{"formula": "pyrite-type iron ditelluride", "sg": "Pa-3, cubic", "lab value": "FeTe2 (frohbergite, Pnnm): density 8.094 g/cm³ (X-ray)", "xc": "GGA-PBEsol", "density [g/cm³]": 8.76, "energy above competing phases [meV/atom]": 35, "states at Fermi level [per eV per atom]": 0.17}
{"formula": "GaZr2Sb3", "sg": "P-4m2, tetragonal", "xc": "r²SCAN", "density [g/cm³]": 7.57, "energy above competing phases [meV/atom]": -23, "cohesive energy [eV/atom]": 4.30, "states at Fermi level [per eV per atom]": 0.32}